DFT results

the first intermediate in the aqueous cleavage of the Si-O bond of Si(OH)3-OAl(OH)2(H2O) (a cluster model of a silicate of Al) by HF with H3O⁺, 3 further explicit waters, etchant at 1 mol/L, its parts already together, associative path; at this point: adduct by ωB97M-V/SMD//B3LYP-D4 -> Wiberg bond order (WBO) of the new silicon–fluorine bond 0.42